Computed values

## BaCu3NbO5 (P-1)
r2SCAN results
calculated band gap: 1.23 eV

## LaPtPO (C2/m)
r2SCAN+rVV10 results
magnetic moment: 0.00 μB per atom

## C2O14Si5 (P-4n2)
PBE0 results
formation energy: -2.44 eV per atom

## Tb2Zn3Ge5 (Pm), (102) surface
r2SCAN results
surface energy: 0.71 J/m²

## Sr2LaCoO5 (C2)
r2SCAN+U results
largest atomic moment: 2.86 μB
magnetisation: 0.00 T
lead of parallel spins over the best other order: -68 meV per magnetic atom

## B27-titanium monoboride
r2SCAN results
bulk modulus: 216 GPa

## O6SSr3 (Ccce)
r2SCAN+rVV10 results
volume: 14.7 Å³ per atom

## B29P (P1), no spin
r2SCAN results
calculated band gap: 0.84 eV

## La3O6Ti (Cmc21)
HSE06 results
volume: 16.0 Å³ per atom

## PoSn (Fm-3m)
r2SCAN+rVV10 results
formation energy: -0.14 eV per atom

## InAlAs2 (Pna21)
r2SCAN results
density: 4.76 g/cm³
energy above competing phases: 7 meV/atom
cohesive energy: 3.43 eV/atom

## RhV4 (C2/m), (001) slab
r2SCAN results
surface energy: 3.02 J/m²

## LaNbO6Pt (P312)
r2SCAN results
magnetic moment: 0.00 μB per atom

## Bi2Fe2O5 (Cc)
r2SCAN+U+rVV10 results
density: 7.99 g/cm³
energy above competing phases: 142 meV/atom

## C2LaSc (I-4)
r2SCAN+rVV10 results
formation energy: -0.22 eV per atom

## LaLiO6Tc2 (R3)
r2SCAN results
magnetic moment: 0.00 μB per atom